a (001)-oriented Al$_5$GaRh$_6$ surface (Cmmm) (terminated by half a layer of GaAl$_2$, with 3 Rh beneath) was studied in DFT (r2SCAN), where its Δz of surface Al (positive away from the slab center) equals -0.24 angstrom and its Δz of surface Ga (positive away from the slab center) equals -0.19 angstrom.
Within DFT (r2SCAN), a (100)-oriented NiCrB$_3$ surface (Cmcm) (NiCrB3-terminated, with NiCrB3 beneath) is found to have a Δz of surface Cr (positive away from the slab center) of -0.02 angstrom and a Δz of surface Ni (positive away from the slab center) of -0.24 angstrom.
Within DFT (r2SCAN), a (10$\bar{1}$0)-oriented β′-Mg$_9$Si$_5$ surface (terminated by 2 Mg, with Mg$_3$Si$_3$ beneath) is found to have a Δz of surface Mg (positive away from the slab center) of -0.26 angstrom.
The (110) surface of Rb3MnH5 (I4/mcm) (ending in half a plane of Rb2H2 over Rb) was studied in DFT (r2SCAN), where its Δz of surface Rb (positive away from the slab center) equals -0.29 angstrom and its Δz of surface H (positive away from the slab center) equals 0.06 angstrom.
Within DFT (r2SCAN), the (112) surface of EuCuIn4 (Cmcm) (ending in In over Cu) is found to have a Δz of surface In (positive away from the slab center) of 0.02 angstrom.
a (111)-oriented Sn$_3$Ga$_2$La$_3$ surface (Cmcm) (La-terminated, with La and Ga beneath) was studied in DFT (r2SCAN), where its Δz of surface La (positive away from the slab center) equals -0.24 angstrom.
Within DFT (r2SCAN), a (103)-oriented Al$_4$Cr$_3$ surface (I4/mmm) (terminated by half a layer of Cr, with Cr and Al beneath) is found to have a Δz of surface Cr (positive away from the slab center) of 0.22 angstrom.
a (101)-oriented AgPt$_2$Pd$_3$ surface (P4/mmm) (PdPt-terminated, with PdAg beneath) was studied in DFT (r2SCAN), where its Δz of surface Pd (positive away from the slab center) equals -0.13 angstrom and its Δz of surface Pt (positive away from the slab center) equals -0.24 angstrom.
The (10$\bar{1}$1) surface of hexacelsian (barium aluminosilicate) (P$\bar{3}$) (AlO-terminated, with O beneath) was studied in DFT (r2SCAN), where its Δz of surface O (positive away from the slab center) equals -0.08 angstrom and its Δz of surface Al (positive away from the slab center) equals -0.85 angstrom.
a (101)-oriented D022 InPd$_3$ surface (terminated by half a layer of Pd, with Pd and In beneath) was studied in DFT (r2SCAN), where its Δz of surface Pd (positive away from the slab center) equals -0.21 angstrom.
Within DFT (r2SCAN), a (0001)-oriented Ir$_3$ScB$_2$ surface (P6/mmm) (terminated by half a layer of ScB$_2$, with 3 Ir beneath) is found to have a Δz of surface Sc (positive away from the slab center) of -0.07 angstrom and a Δz of surface B (positive away from the slab center) of -0.08 angstrom.
Within DFT (r2SCAN), a (01$\bar{1}$2)-oriented plutonium monosulfide surface (R$\bar{3}$m) (PuS-terminated, with PuS beneath) is found to have a Δz of surface Pu (positive away from the slab center) of -0.12 angstrom and a Δz of surface S (positive away from the slab center) of 0.12 angstrom.
Within DFT (r2SCAN), a (0001)-oriented Sc$_3$MnAg$_3$S$_8$ surface (R$\bar{3}$m) (terminated by half a layer of Ag, with 4 S beneath) is found to have a Δz of surface Ag (positive away from the slab center) of -0.53 angstrom.
Within DFT (r2SCAN), a (010)-oriented IrP$_3$O$_9$ surface (P$\bar{1}$) (terminated by half a layer of O, with half a layer of Ir, half a layer of O and O beneath) is found to have a Δz of surface O (positive away from the slab center) of -0.02 angstrom.
Within DFT (r2SCAN), a (001)-oriented K$_2$U$_3$O$_{20}$I$_4$ surface (P$\bar{1}$) (terminated by OI (out of O$_3$I), with 2 O (out of O$_3$I) and I beneath) is found to have a Δz of surface O (positive away from the slab center) of 0.34 angstrom and a Δz of surface I (positive away from the slab center) of 0.11 angstrom.
The (011) surface of Ba3As14 (P21/c) (ending in As over half a plane of As, Ba, As, As and 2 As) was studied in r2SCAN+rVV10, where its Δz of surface As (positive away from the slab center) equals 0.06 angstrom.